First-principles data

Task: estimate the ωB97M-V//r²SCAN+rVV10 result for GeCl4 adsorbed on Si(100) (2×1) reconstructed surface with every dimer atom capped by one Cl (in-plane cell area 1.18 nm²) (remark: not checked against measurements).
Answer: energy of molecular adsorption, with negative values meaning bound -0.34 eV

Q: What does r²SCAN give for a Si dangling bond (backed by two N and one O) with added OH near the interface of Si2N2O on Si(001) (depth in a-Si₂N₂O = 3.5 Å, relative to interface 1) (remark: one site in one model; shallow levels aren't counted; a lower structure may be missing)?
A: The single stable charge state over the full range of EF in the Si gap is 0.00 e.

Task: estimate the r²SCAN on r²SCAN+rVV10 geometries result for a Hf atom (in C2H5Cl2HfO2; bonded to 2 O and 2 Cl, and to 2 O of the surface) of the adsorbed product of the step O-HfCl3* + glycol → O-HfCl2(OCH2CH2OH)* + HCl (earlier: HfCl4 binds at O-H and loses Cl as HCl) on α-cristobalite SiO₂(101) slab with single (Q3) silanols at a coverage of 4.9 nm⁻² (adsorbed at an areal density of 0.61/nm²) (remark: the product may have lower forms).
Answer: net Bader charge of the hafnium atom in the ground state 2.56 e, Bader charge on Hf in the core-hole state, including the charge of the hole 2.65 e and Bader electrons gained by the adsorbate upon core-hole creation (overestimates the charge transfer) 0.29

Task: estimate the GGA-PBEsol result for Y:Hf₀.₅Zr₀.₅O₂ in the antipolar Pbca phase, 6.25 cation% Y, with compensating V_O on 1.56% of O sites (coherent with the (001) plane of the polar phase at -2% biaxial strain, in its own most stable orientation, one SQS supercell (Hf₁₅Zr₁₅Y₂O₆₃)) (remark: not checked against measurements).
Answer: energy relative to the polar orthorhombic Pca2_1 film -39.3 meV per formula unit

Q: What does transition-state theory on optB88-vdW//r²SCAN+rVV10 give for the reaction O-H* + Hf(MeCp)2Me2 → O-Hf(MeCp)2Me* + CH4 (Hf(MeCp)2Me2 = dimethylbis(methylcyclopentadienyl)hafnium) on amorphous Ta₂O₅ film surface with an areal OH density of 4.7/nm² (1.27 nm² supercell, gas pressure 10 Pa) (remark: not checked against measurements; one patch of a glass that a learned potential made; the slab has a lower form)?
A: The EA (Arrhenius) for volatile product desorption at 250 °C is 0.21 eV and the log10(k_des/s⁻¹) of the gaseous product at 250 °C is 11.2.

Q: What does r²SCAN+rVV10 give for a C atom (bonded to 3 H and C; C-C 1.52 Å) of intact adsorbed acetylacetone (enol) on bare β-Si3N4(0001) (coverage 0.67 per nm²) (remark: the surface is metastable, as it has a lower form; at best metastable, as a reacted form is lower)?
A: The C-H bond distance is 1.09 Å and the perpendicular height above the outermost heavy atom of the adsorbate-free substrate is 2.0 Å.

Q: What does rev-vdW-DF2//r²SCAN+rVV10 give for HCl adsorbed on hydroxylated monoclinic HfO₂(001) with 7.6 × 10¹⁴ bridging OH per cm² (coverage 0.95 × 10¹⁴ cm⁻², molecular state) (remark: not checked against measurements; at best metastable, as a reacted form is lower in r2SCAN+rVV10)?
A: The electronic adsorption energy ΔE_ads, exothermic negative is -0.34 eV.

Q: What does r²SCAN give for an O atom (bonded to 1 In, 1 Ga and 2 Zn; 3.84 Å from the defect) at interstitial H (charge +1; as a hydroxyl; nearest metals Ga at 2.3 Å, Zn at 2.7 Å, In at 2.7 Å, Ga at 2.9 Å and In at 2.9 Å) in amorphous oxide with a metal composition of In:Ga:Zn = 1:3:2 (remark: not checked against measurements; a learned potential made the glass; without the cell's charged background, about 0.2 eV higher per unit of positive charge; with the core hole its sign may differ)?
A: The O 1s XPS binding energy shift (initial-state approximation) referenced to the mean of all O sites in the defect-free film is 0.21 eV and the O 1s BE shift (initial state only, same atom, defective minus pristine) is 0.29 eV.

Q: What does binary-encounter-Bethe (BEB) theory on Hartree-Fock orbitals with an ωB97M-V threshold give for gaseous GeMe3(tBu) (name: (tert-butyl)trimethylgermane) (remark: not checked against measurements)?
A: The ionization rate constant Kiz for Maxwellian electrons at Te = 2 eV is 4.7e-16 m³/s, the ionization rate constant Kiz for Maxwellian electrons at Te = 3 eV is 4e-15 m³/s, the ionization rate constant Kiz for Maxwellian electrons at Te = 5 eV is 2.8e-14 m³/s and the ionization rate constant Kiz for Maxwellian electrons at Te = 10 eV is 1.5e-13 m³/s.

Q: What does r²SCAN with semicore states give for a Zn atom (bonded to 4 O at 1.89 to 2.04 Å) in In-Zn-O in the amorphous phase (In:Zn at. ratio 1:3) (non-defective cell, melt-quench realization 2) (remark: such values missed their lab check; a learned potential made the glass)?
A: The QCC C_Q for Zn-67 is -23.2 MHz.

Task: estimate the HSE06 on r²SCAN+rVV10 geometries result for Al₀.₇₅Sc₀.₂₅N, layered hexagonal, buckling suppressed by constraint, Ga dopant on 8.33% of cation sites (on a wurtzite-phase (0001) template at -3% epitaxial strain, single quasirandom Al₃₂Sc₁₂Ga₄N₄₈ supercell) (remark: not checked against measurements).
Answer: film energy relative to the wurtzite-type film 548.5 meV per formula unit

Task: estimate the ωB97X-D3(BJ) result for the saddle point of the gas-phase MoCl₅ + c-(OSiH₂OSiH₂OSiH₂OSiH₂) → Mo(OSiH₂OSiH₂OSiH₂OSiH₂Cl)Cl₄ reaction (doublet path; second reactant: a molecular model of a siloxane ring of four Si; surface modeled: silica).
Answer: Si···Cl separation in the nascent bond 2.28 Å and MBO of the forming Si–Cl bond 0.69

Task: estimate the HSE06 on r²SCAN geometries result for a Ga atom (bonded to 5 O; 3.89 Å from the defect) at an O vacancy holding one H (charge -1; as H on metal; the missing O was bonded to 1 In and 3 Zn; nearest metals In at 1.4 Å, Zn at 2.2 Å, Zn at 2.4 Å, Zn at 3.0 Å and In at 3.2 Å) in amorphous InGaZnO₄ (remark: such values missed their lab check; a learned potential made the glass; metals trap two of the electrons, and in HSE06 such forms are almost never as stable as charge +1; includes a lasting rearrangement of the glass).
Answer: C_Q (e²qQ/h) of ⁷¹Ga 10.1 MHz

Q: What does r²SCAN+rVV10//rev-vdW-DF2 give for the bond scission of adsorbed CCHCHCHC that gives CHCHC* and CHC* on the Si-terminated (110) surface of Mo₃Si (remark: not checked against measurements)?
A: The ΔrE for separately adsorbed species is -0.15 eV.

Q: What does B3LYP-D4/C-PCM give for the aqueous cleavage of the In-N bond of [In(OH)3-NH2]⁻ (a cluster model of InN in an alkali) by F⁻ (3 further explicit waters, etchant at 1 mol/L, a path on which the metal first binds the new group) (remark: this method missed its lab check; continuum solvation is poor at so high a charge; the metal has fewer neighbors than in many solids, so may react far more easily than its film; the metal may hold too few waters; ωB97M-V's barriers on metals are below measured ones)?
A: The Gibbs free energy rise ΔG (25 °C, between the two barrier-defining points of ωB97M-V) is 29.2 kJ mol⁻¹.

Q: What does HSE06 (partly with r²SCAN force constants) + T-matrix and Boltzmann transport give for Mg on In's site in zinc-blende InAs [F-43m] (charge -1, no free-carrier scattering, 1e20 defects/cm³) (remark: the same calculation in r2SCAN missed its lab check on dopants that give free carriers; the defect's scattering is probably a little low; the change in the bonds probably reaches beyond the atoms calculated)?
A: The loss of lattice thermal conductivity (LTC) at 300 K is 28 % and the defect contribution to the thermal resistivity at 300 K is 14 m K/kW.